r²SCAN+rVV10 run on BaLa₃SbTe₃ (space group P4/mmm) finished: shear modulus = 27 GPa, Young's modulus = 69 GPa